Task: estimate the rev-vdW-DF2 result for the reaction Al(CH3CH(CH2)CH3)3I* → Al(CH3CH(CH2)CH3)2I* + CH3CH(CH2)CH3* on Al/Cu-terminated η2-CuAl(001) (axes b < c < a) (remark: this method missed its lab check; no saddle was found on the path).
Answer: Ea along the proposed path (from the adsorbed reactant) 0.53 eV

Q: What does HSE06 hybrid DFT give for W on Hf's site next to a vacancy of O in HfZrO4 (Pc) (polar orthorhombic phase, Hf and Zr in alternate (001) planes, charge +1, spin 1/2, on the O site with 2 Hf and 2 Zr at a mean 2.19 Å, about C1 symmetry, nucleus: Zr with 7 O at 2.02 to 2.27 Å, 3.44 Å from the atom with the most spin) (remark: hardly checked against measurements for such a metal; the isotropic part is numerically unsure by about 3 MHz; the isotropic part lacks core polarization)?
A: The ⁹¹Zr principal hyperfine coupling constant of smallest magnitude is -5.33 MHz, the intermediate-magnitude principal value of the ⁹¹Zr hyperfine tensor is -5.99 MHz and the A(⁹¹Zr) principal value (largest in magnitude) is -7.10 MHz.

Task: estimate the PBEsol on r2SCAN geometries result for Ag diffusion via vacancies in hexagonal VN (vanadium mononitride) (P6̄m2) (replacing nitrogen, with a nitrogen-site vacancy as its partner) (remark: the same calculation in r2SCAN missed its lab check; an upper bound).
Answer: diffusion activation energy at constant vacancy concentration 2.37 eV

Task: estimate the r2SCAN-D4//ωB97X-D3(BJ) result for gaseous RhCp(NCMe) (name: (acetonitrile)(cyclopentadienyl)rhodium) (remark: not checked against measurements).
Answer: vertical ionization potential 7.37 eV, adiabatic ionization energy (rearranged cation) 6.18 eV and vertical electron affinity 0.72 eV

Q: What does rev-vdW-DF2 give for a parallel bilayer of CdI2-type ZnI2 sliding from AbC AbC to AbC BcA stacking (sites lettered from the bottom, anions in capitals) (remark: not checked against measurements)?
A: The in-plane lattice parameter a constrained to the monolayer value is 4.040 angstrom.

Task: estimate the r2SCAN-D4/SMD//B3LYP-D4 result for the aqueous cleavage of the Ti-O bond of TiF3-OSi(OH)3 (a cluster model of a silicate of Ti) by HF2⁻ (3 further explicit waters, etchant at 1 mol/L, a path on which the metal first binds the new group) (remark: this method missed its lab check; includes the metal's uptake of water; the metal may hold too few waters; forms with a further bridge, which can be much lower, were left out).
Answer: Gibbs free energy change at 25 °C on going from the separated reactants to transition state 4 (breaking of the Ti-O bond) -64.8 kJ/mol and G_rel of the product complex (25 °C, reference: infinitely separated reactants) -95.2 kJ/mol

Q: What does LAK with a full core hole on r2SCAN geometries give for an O atom (neighbours Ga at 1.95 Å (which has 4 O), Ga at 1.98 Å (5 O), Ga at 2.01 Å (5 O), Ga at 2.27 Å (5 O); 3.87 Å from the defect) at an O vacancy (charge +2; the missing O was bonded to 1 In and 2 Ga; nearest metals Ga at 2.4 Å, Ga at 2.6 Å, In at 2.6 Å, In at 3.0 Å and Ga at 3.1 Å) in amorphous InGaO_x (In/Ga = 1/5) (1 eV broadening, energies calibrated against the measured ZnO peak) (remark: not checked against measurements; a learned potential made the glass; includes a lasting rearrangement of the glass)?
A: The cross section at the 1st of 3 maxima in the O K-edge NEXAFS spectrum is 1.39 Mb, the absolute height of the 2nd of 3 peaks in the oxygen K-edge absorption spectrum is 0.66 Mb and the O K-edge XANES peak cross-section (peak 3 of 3) is 0.42 Mb.

Q: What does GGA-PBEsol give for an ordered substitutional alloy with Sn occupying 1/16 of the Ge sites in Ge (germanium) (Fd3̄m) (cell formula Ge₁₅Sn, SG R3m, charge 0)?
A: The average lattice constant a (per host unit cell) is 5.734 angstrom.

Q: What does rev-vdW-DF2 give for SiHCl2 adsorbed on Ru/Si-terminated CsCl-type RuSi(110) precovered with 12.3 O per nm² (0.97 nm² cell) (remark: this method missed its lab check on clean surfaces; the surface itself rearranges; the layer rearranges into a lower form than its reference; the search may have missed a lower arrangement of the layer; may include a further rebuilding of the surface)?
A: The formation energy w.r.t. HCl(g) + SiH₄(g) + H₂(g) is -1.69 eV and the change in adsorbate binding energy from the clean surface (positive = weakened, negative = strengthened) is 1.42 eV.

Task: estimate the HSE06 hybrid DFT result for an O atom (bonded to 2 Si at 1.61 to 1.68 Å with an angle of 148°; 3.4 Å from the defect's centre; 0.5 Å into the amorphous SiO2 from the interface) at a Si dangling bond (backed by two Si and one Ge) (charge -1; 0.6 Å into the Si0.75Ge0.25 from the interface) in a stack of nitrided SiO₂ on Si₀.₇₅Ge₀.₂₅(110) strained to the Si lattice constant (remark: one small model of the interface).
Answer: ground-state IAO charge of O -0.90 e

Q: What does optB88-vdW//rev-vdW-DF2 give for AlH(CH3)2 adsorbed on Al-terminated γ-TiAl(110) precovered with 3.7 CH3CH(CH3)O per nm² (cell cross-section 1.37 nm^2) (remark: the same calculation in rev-vdW-DF2 missed its lab check on clean surfaces; an adsorbed state may be short-lived; the search may have missed a lower arrangement of the layer)?
A: The adsorption energy, with more negative values meaning stronger binding is -1.58 eV.

Q: What does ωB97M-V on a saddle from the learned potential OrbMol-v2 give for Pt(CH₃)₂(cod)(g) + AlH(CH₃)₂(g) → PtH(CH₃)(cod)(g) + Al(CH₃)₃(g) (cod: 1,5-cyclooctadiene) (remark: not checked against measurements; DFT didn't confirm this saddle)?
A: The Eel(TS) − Eel(separated reactants) for singlet step 2 of 2 is -76.6 kJ/mol.

Task: estimate the GGA-PBEsol result for the band of the O-C stretch of CH3 bonded to O (mixed with the Hf-O stretch of O bonded to C and Hf; the highest in wavenumber of 3 such; one mode per cell) at the reacting site before the step O-Hf(OMe)3* + H2S → O-Hf(OMe)2(SH)* + MeOH (earlier: Hf(OMe)4 monomer binds at O-H and loses OMe as MeOH) on α-cristobalite SiO₂(101) slab bearing 4.9 single silanols (≡Si-OH) per square nanometer of surface (supercell cross-section 1.6 nm²) (remark: such values missed their lab check in r2SCAN+rVV10).
Answer: wave number (harmonic) 1210 cm-1

Task: estimate the r2SCAN meta-GGA result for InAlP2 (P-4m2) with Cd on 12.5% of the Al sites (1.4×10²¹ cm⁻³) (ordered alloy, periodic array of neutral dopants, at the undoped r2SCAN lattice, no spin-orbit coupling) (remark: not checked against measurements; the band is ill-defined at some k-points).
Answer: penetration of the Fermi level into the valence band 0.218 eV and CBM position above EF 2.128 eV

Q: What does r2SCAN meta-GGA give for a Zn atom (neighbours O at 1.94, 2.04 and 2.05 Å; H at 1.61 Å; nearest metal Zn at 3.05 Å; 1.61 Å from the defect) at two interstitial H from a split H2 (charge 0; as one H on metal and a hydroxyl; the metals nearest to either H are Zn at 1.6 Å, Zn at 2.4 Å, Zn at 2.4 Å, Zn at 2.5 Å and In at 2.6 Å) in amorphous InZnO_x (In/Zn = 1/2) (remark: such values missed their lab check; a learned potential made the glass)?
A: The electric quadrupole interaction constant C_Q(⁶⁷Zn) is -17.7 MHz and the quadrupolar asymmetry parameter ηQ is 0.66.

Task: estimate the LAK on r2SCAN geometries result for an In atom (bonded to 5 O; 2.80 Å from the defect) at an O vacancy (charge +2; the missing O was bonded to 3 In and 1 Ga; nearest metals In at 2.3 Å, Ga at 2.4 Å, In at 2.6 Å, In at 2.8 Å and In at 3.8 Å) in amorphous In-Ga oxide (In:Ga = 1:1) (remark: such values missed their lab check, which had only other elements; a learned potential made the glass; the sign means little, as η is near 1).
Answer: nuclear quadrupole interaction constant C_Q(¹¹⁵In) 436 MHz

Task: estimate the HSE06 on r2SCAN geometries result for a Zn atom (bonded to 4 O; 3.58 Å from the defect) at an O vacancy with one H 2.5 Å away (charge -1; as H on metal; the missing O was bonded to 4 In; the metals nearest to the vacant site are In at 1.6 Å, In at 1.9 Å, In at 2.4 Å, In at 2.6 Å and Zn at 3.6 Å) in amorphous InZnO_x (In/Zn = 2/1) (remark: such values missed their lab check; a learned potential made the glass; it may ionize in a larger cell; metals trap two of the electrons, and in HSE06 such forms are almost never as stable as charge +1).
Answer: electric quadrupole interaction constant C_Q(⁶⁷Zn) 10.4 MHz

Q: What does r2SCAN meta-GGA give for an In atom (bonded to 5 O; 3.14 Å from the defect) at an O vacancy (charge +2; the missing O was bonded to 1 In and 3 Zn; nearest metals Zn at 2.3 Å, Zn at 2.3 Å, Zn at 2.5 Å, In at 2.5 Å and Zn at 3.1 Å) in amorphous InZnO_x (In/Zn = 1/3) (remark: such values missed their lab check, which had only other elements; a learned potential made the glass; includes a lasting rearrangement of the glass)?
A: The nuclear quadrupole interaction constant C_Q(¹¹⁵In) is 210 MHz and the quadrupolar asymmetry parameter ηQ is 0.87.

Q: What does HSE06-D3(BJ)//r2SCAN+rVV10 give for the reaction NH3(g) + Cl* → NH2* + HCl(g) (exchange with a surface group; the molecule's H atom bonds to the surface group's Cl atom, and the rest of the molecule stays on the surface) at a surface Ga atom on otherwise clean GaN(11-20) (a neighbouring N bears H, 1.14 nm² cell) (remark: its k-points omit Γ, so the gap may be too wide)?
A: The calculated band gap of the thin slab before the reaction step (surface states included) is 3.69 eV, the ε_HOMO of the starting slab relative to the vacuum level is -6.79 eV, the E_LUMO of the slab vs. vacuum (before the step) is -3.11 eV, the calculated thin-slab band gap with surface states for the product surface after any gaseous product has desorbed is 3.54 eV, the energy of the slab's highest occupied state with respect to vacuum after reaction and desorption of any gaseous byproduct is -6.11 eV and the lowest unoccupied energy level of the product slab with respect to vacuum, without any gaseous by-product is -2.57 eV.

Q: What does rev-vdW-DF2 give for Co(acac)2 adsorbed on Si-terminated CoSi2(111) precovered with 5.4 Cl per nm² (1.49 nm² cell, acac: acetylacetonate) (remark: this method missed its lab check on clean surfaces)?
A: The adsorption energy, with more negative values meaning stronger binding is -2.49 eV.

Q: What does B3LYP-D4/C-PCM give for the intermediate in the aqueous cleavage of the Si-N bond of Si(CH3)(OH)2-NHSiH3 (a cluster model of SiCN) by OH⁻ with N(CH3)4⁺ (3 further explicit waters, etchant at 1 mol/L, its parts already together, associative path; at this point: adduct)?
A: The Si–N distance to the leaving group is 1.752 angstrom.

Task: estimate the r2SCAN meta-GGA result for Sc_Zr in orthorhombic ZrSi₂ (zirconium disilicide) (Cmcm) (chemical-potential range limited by precipitation of the pure elements or by vacancies forming spontaneously, without other compounds as competing phases) (remark: not checked against measurements).
Answer: heat of solution of bulk scandium at the Zr-rich limit -0.27 eV and heat of solution of bulk scandium at the Si-rich limit -1.85 eV

Q: What does r2SCAN ΔSCF on r2SCAN+rVV10 geometries give for a surface Co atom (bonded to 9 Co, and to C of the adsorbate; level with the adsorbate-free surface's top heavy atom) beside intact adsorbed PhSH on Co(0001) (clean surface) (surface concentration Γ = 1.19 nm⁻²) (remark: its lab check passed, but had no case like this; at best metastable, as a reacted form is lower; about the mean of a spin-split line)?
A: The EB(Co 2p3/2) − EB(substrate Co 2p3/2) is -0.11 eV, the initial-state contribution to the substrate-referenced cobalt 2p3/2 binding-energy shift is -0.08 eV and the final-state contribution to the Co 2p3/2 core-level shift relative to the substrate peak is -0.03 eV.

Task: estimate the PBEsol at r2SCAN's lattice result for the S_C-Si_C associate in 4H-silicon carbide (4H polytype, charge +2, C1 symmetry, local vibrational mode: the 3rd highest of 3, mainly a stretch of Si-Si, in a phonon gap) (remark: its lab check passed, but had no case like this).
Answer: wave number within the harmonic approximation 631 cm-1

Task: estimate the HSE06 hybrid DFT result for Mo_Al in AlN (aluminum nitride) (charge 0, spin 1/2, about Cs symmetry, nucleus: Al with 4 N at 1.88 to 1.89 Å, 3.13 Å from the atom with the most spin, mean of 2 alike) (remark: the ground state is unsure).
Answer: ²⁷Al quadrupolar coupling constant -2.10 MHz, electric field gradient asymmetry parameter 0.34, net unpaired spin inside the atomic Voronoi polyhedron 0.004 electrons, s contribution to the site's PAW-sphere spin magnetisation 0.002 electrons, PAW-sphere p spin population of the atom 0.003 electrons and d-projected spin magnetization within the atom's PAW sphere 0.001 electrons

Q: What does r2SCAN+rVV10//rev-vdW-DF2 give for solid Fe(C6H6NO2)3 (C6H6NO2 has SMILES CC(=O)C(C#N)=C(C)[O-]) (molecular crystal, space group P21/c, Z = 8 in the primitive cell) (remark: the same calculation in rev-vdW-DF2 missed its lab check on differences between like compounds)?
A: The sublimation energy excluding zero-point and thermal contributions is 191.6 kJ/mol and the ΔH_subl at 298 K (est., static energy less 2RT) is 186.6 kJ/mol.

Q: What does ωB97M-V/SMD//B3LYP-D4 give for the aqueous-phase Si–N bond cleavage of Si(OSiH₃)₂(NH₂)–NHSiH₃ (silicon oxynitride cluster) by OH⁻ in the presence of N(CH₃)₄⁺ (associative mechanism, 3 additional explicit waters, preformed etchant complex at 1 mol/L) (remark: this method missed its lab check; probably overstates the barrier, as another protonated group would leave first; ωB97M-V's Si-N barriers are far below those from measured etch rates)?
A: The gas-phase electronic component of the free-energy barrier at 25 °C is -40.3 kJ/mol, the continuum solvation contribution to ΔG‡ at 25 °C is 97.1 kJ/mol, the ZPE part of the Gibbs barrier (25 °C) is -12.0 kJ/mol, the thermal enthalpy component of the free energy barrier at 25 °C is -4.0 kJ/mol and the entropic component of the activation free energy (−TΔS, 25 °C) is 7.9 kJ/mol.

Task: estimate the HSE06 hybrid DFT result for the O_As-Hᵢ associate in GaAs (gallium(III) arsenide) (charge +1, spin 1/2, about Cs symmetry, nucleus: Ga with 4 As at 2.45 to 2.46 Å, 3.95 Å from the atom with the most spin) (remark: this charge is never the stable one; the isotropic part lacks core polarization).
Answer: principal value of A(⁶⁹Ga) closest to zero 82.2 MHz, ⁶⁹Ga A-tensor eigenvalue of intermediate magnitude 83.8 MHz and largest-magnitude principal value of the ⁶⁹Ga hyperfine tensor 99.7 MHz

Q: What does r2SCAN meta-GGA give for the N_Se-N_Se associate in 2H-tungsten diselenide (P6₃/mmc) (2H polytype, at the measured lattice, charge 0, Cs symmetry, atom: the other of the defect's two N, with 3 W as neighbours)?
A: The on-site force constant along the stiffest axis (all other atoms fixed) is 17.9 eV/Å², the on-site force constant along the intermediate principal axis (all other atoms fixed) is 16.7 eV/Å² and the on-site IFC (softest axis, other atoms fixed) is 14.7 eV/Å².

Q: What does RPBE give for cubic AlSb (aluminum antimonide) (F4̄3m) (under [110] uniaxial tensile stress)?
A: The true axial stress σt under 1% tensile strain is 0.71 GPa, the true axial stress σt under 2.5% tensile strain is 1.77 GPa, the true axial stress σt under 5% tensile strain is 3.35 GPa, the true axial stress σt under 7.5% tensile strain is 4.74 GPa, the true axial stress σt under 10% tensile strain is 5.93 GPa and the true axial stress σt under 12.5% tensile strain is 6.95 GPa.

Task: estimate the r2SCAN molecular dynamics result for the recoil ejection of H2O from the surface of HF-dosed clean amorphous InGaZnO₄, 7.7 HF/nm² (1.765 eV center-of-mass recoil of H₂O along the outward normal, with its O atom 0.65 Å below the highest atom and 1 O-Zn bond to the substrate, cell area 1.16 nm², T = 0 K, one trajectory) (remark: may be off, as the trajectory didn't conserve energy well; a learned potential made the glass).
Answer: peak restoring force F_max on H₂O 1.10 eV/Å, H₂O displacement along the outward normal at peak force 0.43 angstrom, emission angle θ with respect to the surface normal as the H₂O comes clear 19 °, in-plane COM kinetic energy of the outgoing H₂O as it escapes the surface 0.04 eV, KE_rot + KE_vib of H₂O as it clears the surface 0.01 eV and instantaneous kinetic energy of the substrate atoms as the H₂O breaks clear 0.13 eV

Task: estimate the transition-state theory on RPBE with PBEsol's prefactor result for a H monomer on Rh(110) (remark: the same calculation in r2SCAN+rVV10 missed its lab check on barriers; only a scale, as the barrier is under 3 kT).
Answer: single-path hopping rate in the most favourable direction at 400 °C 1e+12 s⁻¹